When Al2VO5 (space group #63) is calculated with HSE06, the calculated direct band gap is 2.26 eV. When columbite CoNb2O6 is calculated with r²SCAN+U, the calculated direct band gap is 2.91 eV and the calculated band gap with SOC is 2.88 eV. We ran HSE06 on InAsO4 (space group Cmcm) and found that its calculated direct band gap is 3.72 eV, its crystallographic density D_x is 5.30 g/cm^3 and its formation energy with respect to competing phases is -83 meV atom⁻¹. We ran PBE0 on Sc3Al5O12 (space group #230) and found that its calculated direct band gap is 6.67 eV, its crystallographic density D_x is 3.87 g/cm^3 and its formation energy with respect to competing phases is 32 meV atom⁻¹. When CuMnTeO6 (space group Pc) is calculated with r²SCAN+U, the calculated direct band gap is 0.79 eV. When Mg4CdTe5 (space group #156) is calculated with r²SCAN+rVV10, the calculated direct band gap is 2.13 eV. When Ti3SnO8 (space group #3) is calculated with HSE06, the calculated direct band gap is 4.17 eV and the calculated band gap with SOC is 4.01 eV. We ran HSE06 on Sr6YSc(BO3)6 (space group #148) and found that its calculated direct band gap is 6.61 eV and its calculated band gap with SOC is 6.55 eV. We ran HSE06 on SrGaSbO5 (space group #15) and found that its calculated direct band gap is 4.14 eV and its calculated band gap with SOC is 4.13 eV. We ran HSE06 on Cu2HgGeSeS3 (space group #8) and found that its calculated direct band gap is 0.98 eV. When Cu2ZnGeTeS3 (space group #1) is calculated with HSE06, the calculated direct band gap is 1.64 eV, the crystallographic density D_x is 4.86 g/cm^3 and the formation energy with respect to competing phases is 41 meV atom⁻¹. When Sc2SnI2 (space group #166) is calculated with HSE06, the calculated direct band gap is 0.98 eV.